We ran HSE06 ΔSCF on r²SCAN geometries on C on O's site next to W on Hf's site in monoclinic HfO2 [P21/c] (charge 0, on the O site with 3 Hf at 2.04 to 2.14 Å, atom: W with 1 C at 1.77 Å and 6 O at 2.02 to 2.47 Å, part of the defect) (remark: such values missed their lab check, which had only other elements) and found that its W 4f core-level binding energy shift relative to substitutional W on the Hf site in charge state +2 is -3.42 eV.
When the Sc_Hf-W_Hf complex in ordered Hf0.5Zr0.5O2 [#7] (polar orthorhombic phase, Hf and Zr in alternate (001) planes, charge +1, atom: W with 7 O at 1.81 to 2.21 Å, part of the defect) is calculated with PBEsol ΔSCF on r²SCAN geometries (remark: such values missed their lab check, which had only other elements), the W 4f core-level binding energy shift relative to substitutional W on the Hf site in charge state +2 is -0.18 eV.
When a W atom (bonded to 5 Se at 2.49 to 2.53 Å and 2 W at 3.08 Å; 2.5 Å from the defect's centre; 3.2 Å into the monolayer WSe2 from the other interface) at a Se vacancy (charge 0; 1.6 Å into the monolayer WSe2 from the interface) in a stack of amorphous HfO2 film on a monolayer of WSe2 is calculated with r²SCAN ΔSCF on HSE06+D3(BJ) geometries (remark: atoms' shifts narrowly missed their lab check; one small model of the interface), the W 4f core-level shift vs. the average line in pristine monolayer WSe2 is -0.02 eV.